DFT results

a parallel bilayer of SnS2 on ZrS2 in AbC BcA stacking, sites lettered from the bottom, anions in capitals, strained to a common lattice | r2SCAN+rVV10 (remark: not checked against measurements) | ΔE relative to AbC AbC stacking 13.13 meV per unit cell | interlayer separation measured between the facing planes of atoms 3.110 Å | electrostatic potential offset between vacuum plateaus (top minus bottom) -41.1 mV | interlayer shear mode frequency in the rigid-layer approximation 15.1 cm^-1 | out-of-plane rigid-layer mode frequency 35.1 cm^-1 | electron transfer from the bottom layer to the top layer 1.18 ×10¹² cm⁻²
parallel bilayer of HfSe2 with its upper layer shifted 1/6 of the cell's long diagonal from AbC CaB stacking, sites lettered from the bottom, anions in capitals, AbC AbC is at 1/3 | r2SCAN+rVV10 (remark: not checked against measurements) | ΔE relative to AbC AbC stacking 52.71 meV per unit cell | interlayer separation measured between the facing planes of atoms 3.484 Å
parallel bilayer of SnSe2 midway between AbC AbC and AbC BcA stacking, sites lettered from the bottom, anions in capitals | rev-vdW-DF2 (remark: not checked against measurements; sensitive to the choice of valence shells) | ΔE relative to AbC AbC stacking 36.92 meV per unit cell | interlayer separation measured between the facing planes of atoms 3.125 Å
parallel bilayer of PtSe2 on HfSe2 in AbC CaB stacking, sites lettered from the bottom, anions in capitals, strained to a common lattice | optB86b-vdW (remark: not checked against measurements; sensitive to the choice of valence shells) | ΔE relative to AbC AbC stacking 100.20 meV per unit cell | interlayer separation measured between the facing planes of atoms 3.650 Å
AbC BcA-stacked parallel PtSe2-on-HfS2 heterobilayer, sites lettered from the bottom, anions in capitals, strained to a common lattice | r2SCAN+rVV10 (remark: not checked against measurements) | ΔE relative to AbC AbC stacking 10.83 meV per unit cell | interlayer separation measured between the facing planes of atoms 3.164 Å | electrostatic potential offset between vacuum plateaus (top minus bottom) 13.1 mV | interlayer shear mode frequency in the rigid-layer approximation 12.3 cm^-1 | out-of-plane rigid-layer mode frequency 27.2 cm^-1 | electron transfer from the bottom layer to the top layer -0.32 ×10¹² cm⁻²
parallel bilayer of ZrSe2 midway between AbC AbC and AbC BcA stacking, sites lettered from the bottom, anions in capitals | rev-vdW-DF2 (remark: not checked against measurements; sensitive to the choice of valence shells) | ΔE relative to AbC AbC stacking 35.55 meV per unit cell | interlayer separation measured between the facing planes of atoms 3.150 Å
AbC BcA-stacked parallel SnSe2-on-ZrSe2 heterobilayer, sites lettered from the bottom, anions in capitals, strained to a common lattice | HSE06-D3(BJ) on r2SCAN+rVV10 geometries (remark: not checked against measurements; sensitive to the layer spacing, which this method didn't relax) | ΔE relative to AbC AbC stacking 29.23 meV per unit cell
parallel bilayer of PtS2 on HfS2 with its upper layer shifted 5/12 of the cell's long diagonal from AbC CaB stacking, sites lettered from the bottom, anions in capitals, strained to a common lattice, AbC AbC is at 1/3 | r2SCAN+rVV10 (remark: not checked against measurements) | ΔE relative to AbC AbC stacking 13.63 meV per unit cell | interlayer separation measured between the facing planes of atoms 3.032 Å | electrostatic potential offset between vacuum plateaus (top minus bottom) -62.1 mV
parallel bilayer of HfS2 with its upper layer shifted 5/12 of the cell's long diagonal from AbC CaB stacking, sites lettered from the bottom, anions in capitals, AbC AbC is at 1/3 | r2SCAN+rVV10 (remark: not checked against measurements) | ΔE relative to AbC AbC stacking 10.76 meV per unit cell | interlayer separation measured between the facing planes of atoms 3.093 Å
parallel bilayer of PtSe2 on ZrS2 midway between AbC AbC and AbC BcA stacking, sites lettered from the bottom, anions in capitals, strained to a common lattice | DFT-LDA (remark: not checked against measurements) | ΔE relative to AbC AbC stacking 38.62 meV per unit cell | interlayer separation measured between the facing planes of atoms 2.929 Å | electrostatic potential offset between vacuum plateaus (top minus bottom) 129.6 mV
parallel bilayer of SnS2 with its upper layer shifted 5/12 of the cell's long diagonal from AbC CaB stacking, sites lettered from the bottom, anions in capitals, AbC AbC is at 1/3 | r2SCAN+rVV10 (remark: not checked against measurements) | ΔE relative to AbC AbC stacking 9.89 meV per unit cell | interlayer separation measured between the facing planes of atoms 3.138 Å
parallel bilayer of PtSe2 on SnS2 in AbC CaB stacking, sites lettered from the bottom, anions in capitals, strained to a common lattice | DFT-LDA (remark: not checked against measurements) | ΔE relative to AbC AbC stacking 105.78 meV per unit cell | interlayer separation measured between the facing planes of atoms 3.655 Å | electrostatic potential offset between vacuum plateaus (top minus bottom) -48.5 mV
parallel bilayer of HfS2 on ZrS2 with its upper layer shifted 1/6 of the cell's long diagonal from AbC CaB stacking, sites lettered from the bottom, anions in capitals, strained to a common lattice, AbC AbC is at 1/3 | r2SCAN+rVV10 (remark: not checked against measurements) | ΔE relative to AbC AbC stacking 46.83 meV per unit cell | interlayer separation measured between the facing planes of atoms 3.342 Å | electrostatic potential offset between vacuum plateaus (top minus bottom) 26.7 mV